Simulation summary

r²SCANh run on Ba16Zr3Ti12WO48 (R3m) finished: calculated band gap Eg = 0.6 eV
r²SCAN run on MnNi6Al (P4/mmm) finished: calculated band gap Eg = 0.0 eV
HSE run on orthorhombic Ag2GeTe2Se (Cmc21, no. 36) finished: calculated band gap Eg = 0.6 eV
HSE run on triclinic Cs24Cr7O28As (P1, no. 1) finished: calculated band gap Eg = 2.8 eV
HSE run on beta-Ti4Bi2O11 finished: calculated band gap Eg = 3.6 eV; vs experiment: Ti4Bi2O11 (monoclinic, C2/c): optical gap = 3.24 eV (powder, UV-Vis diffuse reflectance)
HSE run on monoclinic Ga11ScSi36C36N12 (Cm, no. 8) finished: calculated band gap Eg = 3.5 eV
HSE run on monoclinic Sn2Zn2AsP3 (C2, no. 5) finished: calculated band gap Eg = 1.5 eV
r²SCANh run on monoclinic NbAg24Sb7S32 (Cm, no. 8) finished: calculated band gap Eg = 1.4 eV
r²SCAN run on LaMg6Ga2 (P4/mmm) finished: calculated band gap Eg = 0.0 eV
r²SCAN+U run on triclinic V2CoO6 finished: calculated band gap Eg = 1.9 eV
HSE run on triclinic Nb2Li6O7 (P-1, no. 2) finished: calculated band gap Eg = 1.3 eV
HSE run on vacancy-ordered double perovskite TiRb2Cl6 finished: calculated band gap Eg = 3.5 eV